First-principles data

monoclinic KGaSe₂O₈ (C2/m, monoclinic) was studied in DFT-r2SCAN, where its electric field gradient (EFG) Vzz at potassium nuclei equals -2.14 ×10²¹ V/m², its K-site field-gradient asymmetry parameter equals 0.12, its unsigned quadrupole coupling constant (QCC) of K equals 3.12 MHz, its highest zero-field quadrupole resonance frequency of the K nuclei equals 1.56 MHz, its electric field gradient (EFG) Vzz at gallium nuclei equals -1.62 ×10²¹ V/m² and its Ga-site field-gradient asymmetry parameter equals 0.85. Within r²SCAN+U+rVV10, monoclinic InMnTlI₄ (P2₁/m, monoclinic) is found to have an electric field gradient (EFG) Vzz at indium nuclei of -1.95 ×10²¹ V/m², an In-site field-gradient asymmetry parameter of 0.53, an unsigned quadrupole coupling constant (QCC) of In of 36.4 MHz and a highest zero-field quadrupole resonance frequency of the In nuclei of 5.93 MHz. orthorhombic In₃Pd₄Sr₂ (Cmce, orthorhombic) was studied in DFT-r2SCAN, where its electric field gradient (EFG) Vzz at strontium nuclei equals 2.23 ×10²¹ V/m², its Sr-site field-gradient asymmetry parameter equals 0.58, its unsigned quadrupole coupling constant (QCC) of Sr equals 16.4 MHz and its highest zero-field quadrupole resonance frequency of the Sr nuclei equals 2.66 MHz. Within DFT-r2SCAN, tetragonal SnAgPd₆ (P4/mmm, tetragonal) is found to have an electric field gradient (EFG) Vzz at silver nuclei of 1.24 ×10²¹ V/m², an Ag-site field-gradient asymmetry parameter of 0.00, an electric field gradient (EFG) Vzz at tin nuclei of -3.49 ×10²¹ V/m² and a Sn-site field-gradient asymmetry parameter of 0.00. Fe2Ni3 (C2/m) was studied in DFT-r2SCAN, where its electric field gradient (EFG) Vzz at iron nuclei equals -1.23 ×10²¹ V/m² and its Fe-site field-gradient asymmetry parameter equals 0.09. Within DFT-r2SCAN, orthorhombic Ir₂TaGe₂ (Pnnm, orthorhombic) is found to have an electric field gradient (EFG) Vzz at tantalum nuclei of -13.8 ×10²¹ V/m², a Ta-site field-gradient asymmetry parameter of 0.57, an unsigned quadrupole coupling constant (QCC) of Ta of 1055 MHz and a highest zero-field quadrupole resonance frequency of the Ta nuclei of 218 MHz. Within r²SCAN+rVV10, monoclinic Na₃K₂CsCl₆ (C2/m, monoclinic) is found to have an electric field gradient (EFG) Vzz at cesium nuclei of -9.35 ×10²¹ V/m², a Cs-site field-gradient asymmetry parameter of 0.55, an unsigned quadrupole coupling constant (QCC) of Cs of 0.775 MHz, a highest zero-field quadrupole resonance frequency of the Cs nuclei of 0.161 MHz, an electric field gradient (EFG) Vzz at potassium nuclei of -1.48 ×10²¹ V/m² and a K-site field-gradient asymmetry parameter of 0.32. Within DFT-r2SCAN, tetragonal Ca₄Sr₂As₃F₂ (I4/mmm, tetragonal) is found to have an electric field gradient (EFG) Vzz at strontium nuclei of -3.13 ×10²¹ V/m², a Sr-site field-gradient asymmetry parameter of 0.00, an unsigned quadrupole coupling constant (QCC) of Sr of 23.1 MHz, a highest zero-field quadrupole resonance frequency of the Sr nuclei of 3.85 MHz, an electric field gradient (EFG) Vzz at calcium nuclei of 1.66 ×10²¹ V/m² and a Ca-site field-gradient asymmetry parameter of 0.06. tetragonal Zn₂Ca₅Sb (I4/mcm, tetragonal) was studied in DFT-r2SCAN, where its electric field gradient (EFG) Vzz at zinc nuclei equals 1.36 ×10²¹ V/m², its Zn-site field-gradient asymmetry parameter equals 0.83, its unsigned quadrupole coupling constant (QCC) of Zn equals 4.02 MHz, its highest zero-field quadrupole resonance frequency of the Zn nuclei equals 1.09 MHz, its electric field gradient (EFG) Vzz at antimony nuclei equals 3.92 ×10²¹ V/m² and its Sb-site field-gradient asymmetry parameter equals 0.00. Within DFT-r2SCAN, orthorhombic Pd₅LaAs₂ (Immm, orthorhombic) is found to have an electric field gradient (EFG) Vzz at lanthanum nuclei of -4.72 ×10²¹ V/m², a La-site field-gradient asymmetry parameter of 0.11, an unsigned quadrupole coupling constant (QCC) of La of 23.5 MHz, a highest zero-field quadrupole resonance frequency of the La nuclei of 5.04 MHz, an electric field gradient (EFG) Vzz at arsenic nuclei of -7.00 ×10²¹ V/m² and an As-site field-gradient asymmetry parameter of 0.88. triclinic C₅H₅NIBr (P-1, triclinic) was studied in r²SCAN+rVV10, where its electric field gradient (EFG) Vzz at nitrogen nuclei equals 1.93 ×10²¹ V/m², its N-site field-gradient asymmetry parameter equals 0.42, its unsigned quadrupole coupling constant (QCC) of N equals 0.954 MHz, its highest zero-field quadrupole resonance frequency of the N nuclei equals 0.815 MHz, its electric field gradient (EFG) Vzz at iodine nuclei equals 8.78 ×10²¹ V/m² and its I-site field-gradient asymmetry parameter equals 0.13. orthorhombic In₂RhCa (Cmcm, orthorhombic) was studied in DFT-r2SCAN, where its electric field gradient (EFG) Vzz at calcium nuclei equals -2.88 ×10²¹ V/m², its Ca-site field-gradient asymmetry parameter equals 0.94, its unsigned quadrupole coupling constant (QCC) of Ca equals 2.85 MHz, its highest zero-field quadrupole resonance frequency of the Ca nuclei equals 0.551 MHz, its electric field gradient (EFG) Vzz at rhodium nuclei equals 4.40 ×10²¹ V/m² and its Rh-site field-gradient asymmetry parameter equals 0.16. tetragonal RuNiTi₂ (P4/mmm, tetragonal) was studied in DFT-r2SCAN, where its electric field gradient (EFG) Vzz at titanium nuclei equals 1.68 ×10²¹ V/m², its Ti-site field-gradient asymmetry parameter equals 0.82, its unsigned quadrupole coupling constant (QCC) of Ti equals 10.0 MHz, its highest zero-field quadrupole resonance frequency of the Ti nuclei equals 1.99 MHz, its electric field gradient (EFG) Vzz at nickel nuclei equals -1.26 ×10²¹ V/m² and its Ni-site field-gradient asymmetry parameter equals 0.07. Within DFT-r2SCAN, Mg2In5 (C2/c) is found to have an electric field gradient (EFG) Vzz at magnesium nuclei of 0.18 ×10²¹ V/m², a Mg-site field-gradient asymmetry parameter of 0.27, an unsigned quadrupole coupling constant (QCC) of Mg of 0.883 MHz and a highest zero-field quadrupole resonance frequency of the Mg nuclei of 0.261 MHz. Within DFT-r2SCAN, Pd6Au2BP (R-3) is found to have an electric field gradient (EFG) Vzz at boron nuclei of -0.08 ×10²¹ V/m², a B-site field-gradient asymmetry parameter of 0.00, an unsigned quadrupole coupling constant (QCC) of B of 0.082 MHz, a highest zero-field quadrupole resonance frequency of the B nuclei of 0.041 MHz, an electric field gradient (EFG) Vzz at phosphorus nuclei of 4.19 ×10²¹ V/m² and a P-site field-gradient asymmetry parameter of 0.00. Within DFT-r2SCAN, hexagonal V₆HfGe₆ (P6/mmm, hexagonal) is found to have an electric field gradient (EFG) Vzz at hafnium nuclei of -7.08 ×10²¹ V/m², a Hf-site field-gradient asymmetry parameter of 0.00, an unsigned quadrupole coupling constant (QCC) of Hf of 577 MHz, a highest zero-field quadrupole resonance frequency of the Hf nuclei of 124 MHz, an electric field gradient (EFG) Vzz at vanadium nuclei of -6.25 ×10²¹ V/m² and a V-site field-gradient asymmetry parameter of 0.69. Within r²SCAN+U+rVV10, NaMn5Cl12 (C2/m) is found to have an electric field gradient (EFG) Vzz at sodium nuclei of 0.32 ×10²¹ V/m², a Na-site field-gradient asymmetry parameter of 0.91, an unsigned quadrupole coupling constant (QCC) of Na of 0.810 MHz and a highest zero-field quadrupole resonance frequency of the Na nuclei of 0.457 MHz. Within DFT-r2SCAN, hexagonal Rh₆CaGeAs₃ (P-6m2, hexagonal) is found to have an electric field gradient (EFG) Vzz at calcium nuclei of -0.83 ×10²¹ V/m², a Ca-site field-gradient asymmetry parameter of 0.00, an unsigned quadrupole coupling constant (QCC) of Ca of 0.823 MHz, a highest zero-field quadrupole resonance frequency of the Ca nuclei of 0.176 MHz, an electric field gradient (EFG) Vzz at germanium nuclei of -1.23 ×10²¹ V/m² and a Ge-site field-gradient asymmetry parameter of 0.00. Within DFT-r2SCAN, monoclinic YAcB₂O₆ (C2/c, monoclinic) is found to have an electric field gradient (EFG) Vzz at yttrium nuclei of 6.81 ×10²¹ V/m², an Y-site field-gradient asymmetry parameter of 0.96, an electric field gradient (EFG) Vzz at actinium nuclei of 10.0 ×10²¹ V/m², an Ac-site field-gradient asymmetry parameter of 0.51, an electric field gradient (EFG) Vzz at boron nuclei of 2.69 ×10²¹ V/m² and a B-site field-gradient asymmetry parameter of 0.09. Within DFT-r2SCAN, tetragonal CuSrAs (I4₁md, tetragonal) is found to have an electric field gradient (EFG) Vzz at strontium nuclei of -2.63 ×10²¹ V/m², a Sr-site field-gradient asymmetry parameter of 0.80, an unsigned quadrupole coupling constant (QCC) of Sr of 19.4 MHz, a highest zero-field quadrupole resonance frequency of the Sr nuclei of 3.06 MHz, an electric field gradient (EFG) Vzz at copper nuclei of 11.2 ×10²¹ V/m² and a Cu-site field-gradient asymmetry parameter of 0.02. monoclinic TiSnP₂O₈ (P2₁/m, monoclinic) was studied in r²SCAN+rVV10, where its electric field gradient (EFG) Vzz at titanium nuclei equals 7.44 ×10²¹ V/m², its Ti-site field-gradient asymmetry parameter equals 0.61, its unsigned quadrupole coupling constant (QCC) of Ti equals 44.5 MHz, its highest zero-field quadrupole resonance frequency of the Ti nuclei equals 9.16 MHz, its electric field gradient (EFG) Vzz at tin nuclei equals -22.3 ×10²¹ V/m² and its Sn-site field-gradient asymmetry parameter equals 0.21. triclinic C₁₀H₂₄Br₃HgN (P-1, triclinic) was studied in r²SCAN+rVV10, where its electric field gradient (EFG) Vzz at nitrogen nuclei equals -0.165 ×10²¹ V/m², its N-site field-gradient asymmetry parameter equals 0.66, its unsigned quadrupole coupling constant (QCC) of N equals 0.082 MHz and its highest zero-field quadrupole resonance frequency of the N nuclei equals 0.074 MHz. Within DFT-r2SCAN, rhombohedral Al₂CuBa (R3m, rhombohedral) is found to have an electric field gradient (EFG) Vzz at barium nuclei of -11.6 ×10²¹ V/m², a Ba-site field-gradient asymmetry parameter of 0.00, an unsigned quadrupole coupling constant (QCC) of Ba of 66.2 MHz, a highest zero-field quadrupole resonance frequency of the Ba nuclei of 33.1 MHz, an electric field gradient (EFG) Vzz at copper nuclei of 2.93 ×10²¹ V/m² and a Cu-site field-gradient asymmetry parameter of 0.00. monoclinic MnTlKBr₄ (P2₁/m, monoclinic) was studied in r²SCAN+U+rVV10, where its electric field gradient (EFG) Vzz at manganese nuclei equals 1.39 ×10²¹ V/m², its Mn-site field-gradient asymmetry parameter equals 0.46, its unsigned quadrupole coupling constant (QCC) of Mn equals 11.1 MHz and its highest zero-field quadrupole resonance frequency of the Mn nuclei equals 3.21 MHz.